- Mg2Co3O5 [Imm2, no. 44]: r2SCAN D_calc 4.392 g/cm3, average nearest-neighbor distance ⟨d_NN⟩ 1.931 angstrom, lattice parameter along the a axis 3.194 angstrom, cell parameter along the b axis 15.95 angstrom, lattice parameter c 4.534 angstrom, average distance from the Co site to its 4 nearest neighbors 1.972 angstrom
- RuCuGa6 [P-6m2, no. 187]: PBEsol D_calc 7.737 g/cm3, average nearest-neighbor distance ⟨d_NN⟩ 2.510 angstrom, lattice parameter along the a axis 4.324 angstrom, lattice parameter c 7.728 angstrom, average distance from the Ru site to its 11 nearest neighbors 2.688 angstrom
- ZrO2 [Pnma, no. 62]: PBE D_calc 3.173 g/cm3, average nearest-neighbor distance ⟨d_NN⟩ 2.007 angstrom, lattice parameter along the a axis 6.531 angstrom, cell parameter along the b axis 4.040 angstrom, lattice parameter c 9.775 angstrom, average distance from the Zr site to its 5 nearest neighbors 2.053 angstrom [observed: ZrO2 (phase not stated): density = 6.1 g/cm³ (ceramic, approximate value)]
- normal spinel Mg2TiO4: PBE D_calc 3.520 g/cm3, average nearest-neighbor distance ⟨d_NN⟩ 1.924 angstrom, lattice parameter along the a axis 8.461 angstrom, average distance from the Ti site to its 4 nearest neighbors 1.852 angstrom [observed: density = 3.52 g/cm³ (293 K), a = 8.442 Å (qandilite, powder, 298 K, XRD Rietveld)]